At the PET-OMAD-S (machine-learned potential) level, CdHg3S2Te2 (Amm2) shows a compression modulus of 48 GPa. According to LDA, InYO2 (P63/mmc) has a compression modulus of 120 GPa. At the GGA-PBEsol level, BaY2O4 (Cmcm) shows a compression modulus of 124 GPa. According to GGA-PBEsol, ZrV3B8 (P6/mmm) has a compression modulus of 284 GPa. At the GGA-PBEsol level, Ir6Cu3Mg2Zn (Cmm2) (remark: doubtful: it relaxed to a cell whose proportions differ from the given one's by over 8%) shows a compression modulus of 182 GPa. According to MACE-MPA-0 (machine-learned potential), K3Nb2BiO9 (P-3m1) has a compression modulus of 132 GPa. At the PET-OMat-S+D3(BJ) (machine-learned potential) level, CsBeP (P4/nmm) shows a compression modulus of 24 GPa. According to MACE-MPA-0 (machine-learned potential), Zn2SnSiAsP3 (P1) has a compression modulus of 73 GPa. According to HSE, RbBa2TaO5 (Immm) has a compression modulus of 87 GPa. At the PET-OMat-S (machine-learned potential) level, IrPdSi (F-43m) shows a compression modulus of 205 GPa. According to vdW-DF2, TlNbO4 (P2/c) has a compression modulus of 115 GPa. According to HSE, WFeCoSi (F-43m) has a compression modulus of 245 GPa. At the GGA-PBEsol level, BaCaAg2AsP (C2/m) shows a compression modulus of 60 GPa. At the GGA-PBEsol level, CaLaCoCu (Amm2) shows a compression modulus of 51 GPa. According to GGA-PBEsol, Na2LaBiSe2S2 (P2/m) has a compression modulus of 39 GPa. At the GGA-PBEsol level, LuSi2TaO8 (I-4) shows a compression modulus of 238 GPa. According to GGA-PBEsol, CsBrF2 (Pnnm) has a compression modulus of 12 GPa. According to GGA-PBEsol, Mg2SnGeP4 (I-4) has a compression modulus of 64 GPa. At the LDA level, TiV2Mo (Fm-3m) shows a compression modulus of 204 GPa. At the GGA-PBEsol level, Rb3VO4 (P-43m) shows a compression modulus of 35 GPa. According to GGA-PBEsol, MgY4Se7 (Cm) has a compression modulus of 66 GPa. At the GGA-PBEsol level, ordered HgS0.2Se0.8 (I4/mmm) shows a compression modulus of 73 GPa. At the MACE-MPA-0 (machine-learned potential) level, Hf2CoPdGe2 (P3m1) shows a compression modulus of 140 GPa. At the GGA-PBEsol level, Ba3GeS4O (R3m) shows a compression modulus of 43 GPa. According to HSE, Ag2La2ON3 (Pm) has a compression modulus of 88 GPa. According to MACE-MPA-0 (machine-learned potential), Sr2CoRuFe2Si4 (C222) has a compression modulus of 75 GPa. According to PET-MAD-S 1.6 (machine-learned potential), Mg3Zn2Sn (P4/mmm) has a compression modulus of 48 GPa. At the GGA-PBEsol level, Ag2GeSiS4 (Fmm2) shows a compression modulus of 55 GPa. According to r²SCAN, YTaN2O (Ima2) has a compression modulus of 219 GPa. At the GGA-PBEsol level, Ti2CuAl3 (R-3m) shows a compression modulus of 128 GPa. According to MACE-MPA-0+D3(BJ) (machine-learned potential), Ca2LaTaO6 (P21/c) has a compression modulus of 132 GPa. According to PET-OMAD-S+D3(BJ) (machine-learned potential), TiSi2C3 (P3m1) has a compression modulus of 197 GPa.